Computed values

WC gives a free-standing 2D crystal of arsenic tritelluride (+1.2% biaxial strain in its plane) a m$_{h}$* (harmonic average over directions) of 0.298 m0.

PBE predicts that silica [Cc] (+2% uniaxial strain along [010]) (remark: doubtful) has a m$_{h}$* (harmonic average over directions) of 2.086 m0.

PBEsol gives Ba$_{2}$ZrPbO$_{6}$ [Fm$\bar{3}$m] (remark: doubtful) a m$_{h}$* (harmonic average over directions) of 1.240 m0.

PBE+D3(BJ) gives ordered GaSe$_{0.25}$S$_{0.75}$ [P3m1] a m$_{h}$* (harmonic average over directions) of 0.360 m0.